Simulation summary

Calculations on gaseous SeO2Br (name: bromodioxoselenium) with G0W0@ωB97X-D3(BJ)//ωB97X-D3(BJ) (remark: not checked against measurements) yield an IE of occupied level 1, numbered from the top with degenerate levels merged of 11.1 eV, an IE of occupied level 2, numbered from the top with degenerate levels merged of 11.7 eV, an IE of occupied level 3, numbered from the top with degenerate levels merged of 11.8 eV, an IE of occupied level 4, numbered from the top with degenerate levels merged of 11.8 eV, an IE of occupied level 5, numbered from the top with degenerate levels merged of 12.0 eV and an IE of occupied level 6, numbered from the top with degenerate levels merged of 12.2 eV.

Calculations on the third intermediate in the aqueous cleavage of the Si-N bond of SiF3-N(SiH3)2 (a cluster model of silicon nitride) by acid hydrolysis with H3O⁺ (6 further explicit waters, etchant at 1 mol/L, associative path; at this point: adduct) with B3LYP-D4/C-PCM yield a Si–N distance to the leaving group of 1.951 Å, a Si-O bond length (entering group) of 1.653 Å and a bond angle between the newly attached and departing groups of 88 degrees.

With PBEsol, we obtain for anatase TiO2:Be,Sb (1 Be and 2 Sb at Ti sites, 16-formula-unit cell) (most favorable arrangement found, P1 symmetry, no external stress, a ≤ b in the ideal anatase frame) (remark: not checked against measurements; the cell is polar, so this may be a frozen ferroelectric's response; includes local shifts around the defects) an ionic polarization calculated from formal charges of 7.8 μC cm⁻².

Calculations on W_Ti in TiSi (Pnma) with r2SCAN (remark: not checked against measurements) yield a solution energy of W relative to bulk W and bulk Ti of 1.54 eV.

Calculations on the reaction In* + 3 F* + 2 N2H4(g) → In vacancy + InF3(N2H4)2(g) at a top In atom (originally bonded to 6 F) on InF3(01-12) (1.17 nm^2 surface supercell) with RPBE//r2SCAN+rVV10 (remark: not checked against measurements) yield an overall reaction energy, normalised to the number of atoms removed of 1.33 eV.

Calculations on amorphous Ni48Al12N40 (melt-quenched, begun with parallel moments) with LDA on PBEsol geometries (remark: some light atoms bonded to each other; partly a metal with trapped N2 molecules; its elements have begun to separate, so it may depend on the cell's size; not fully relaxed; a learned potential made the glass) yield an electronic density of states at the Fermi energy of 0.55 states/(eV atom).

Calculations on Ti solute at the fcc Ir Σ7 (321)[-111] STGB (solute coverage 1.21 atoms/nm²) with RPBE (remark: the same calculation in r2SCAN missed its lab check; the solute's site lies off the boundary plane) yield a min. E_seg, E(most stable segregation site) − E(most stable site in bulk Ir) of -0.04 eV.

With RPBE ΔSCF on r2SCAN+rVV10 geometries, we obtain for a C atom (in CH3O; bonded to 3 H and O) of the adsorbed product of the step MeOH → OMe* + H* (MeOH dissociates at a bond to H) on clean TiN(100) (surface coverage 0.86 nm⁻²) (remark: its lab check passed, but had no case like this; the program warned about the relaxation's electronic state; the product may have lower forms; the hole is probably overscreened in this small cell) a C 1s binding energy (referenced to the Fermi level, calibrated to one measured line) of 286.75 eV.